Computed values

an antiparallel bilayer of MoSe2 midway between AbA BaB and AbA CbC stacking, sites lettered from the bottom, anions in capitals by HSE06-D3(BJ) on r2SCAN+rVV10 geometries (remark: not checked against measurements; sensitive to the layer spacing, which this method didn't relax) → energy relative to AbA BaB stacking 38.97 meV per unit cell
bilayer of H-WSTe (S-W-Te from the bottom) on WSe2 in AbA AcA stacking, sites labeled bottom to top, uppercase for anions and lowercase for cations, strained to the same lattice parameter by HSE06-D3(BJ) on r2SCAN+rVV10 geometries (remark: not checked against measurements; sensitive to the layer spacing, which this method didn't relax) → energy relative to AbA BaB stacking 133.44 meV per unit cell
monolayer WSe2 capped with one layer of H-MoSTe (inner S, central Mo, outer Te) in the AbA CbC arrangement, sites labeled bottom to top, uppercase for anions and lowercase for cations, strained to the same lattice parameter by LDA (remark: not checked against measurements) → energy relative to AbA BaB stacking 17.03 meV per unit cell, interlayer distance between facing atomic planes 2.956 angstrom, ΔV (top vacuum − bottom vacuum) 1238.9 mV, interlayer shear mode of rigid layers 15.7 1/cm, out-of-plane rigid-layer mode frequency 25.5 1/cm
bilayer of MoSSe (Se-Mo-S from the bottom) on MoSe2 midway between AbA BaB and AbA CbC stacking, sites labeled bottom to top, uppercase for anions and lowercase for cations, strained to the same lattice parameter by rev-vdW-DF2 in Quantum ESPRESSO on VASP's geometries (remark: not checked against measurements; sensitive to the choice of valence shells) → energy relative to AbA BaB stacking 22.21 meV per unit cell
AbA-CbC-stacked bilayer of Janus MoSSe (S-Mo-Se, bottom to top) on WSe2, sites labeled bottom to top, uppercase for anions and lowercase for cations, strained to the same lattice parameter by r2SCAN+rVV10 (remark: not checked against measurements) → energy relative to AbA BaB stacking 16.74 meV per unit cell, interlayer distance between facing atomic planes 3.229 angstrom, ΔV (top vacuum − bottom vacuum) 605.8 mV, interlayer shear mode of rigid layers 13.1 1/cm, out-of-plane rigid-layer mode frequency 26.9 1/cm, bottom-to-top interlayer electron transfer Δn 3.87 ×10¹² cm⁻²
bilayer of WSSe (S-W-Se from the bottom) on MoSSe (Se-Mo-S from the bottom) in AbA CbC stacking, sites labeled bottom to top, uppercase for anions and lowercase for cations, strained to the same lattice parameter by RPA@PBEsol on r2SCAN+rVV10 geometries (remark: not checked against measurements; sensitive to the layer spacing, which this method didn't relax) → energy relative to AbA BaB stacking 10.97 meV per unit cell
antiparallel bilayer of H-MoTe2 with its upper layer shifted 5/6 of the cell's long diagonal from AbA AcA stacking, sites lettered from the bottom, anions in capitals, AbA BaB is at 1/3 by r2SCAN+rVV10 (remark: not checked against measurements) → energy relative to AbA BaB stacking 67.49 meV per unit cell, interlayer distance between facing atomic planes 4.001 angstrom
an antiparallel bilayer of H-WTe2 on H-MoTe2 in AbA CbC stacking, sites lettered from the bottom, anions in capitals, strained to a common lattice by rev-vdW-DF2 (remark: not checked against measurements; sensitive to the choice of valence shells) → energy relative to AbA BaB stacking 46.75 meV per unit cell, interlayer distance between facing atomic planes 3.615 angstrom